Y7C3OI6 in Pmma
functional: r2SCAN+rVV10, from the Fermi surface
mean plasma frequency: 1.40 eV

Li2CuB in P-3m1
functional: PBE
formation energy: -0.01 eV per atom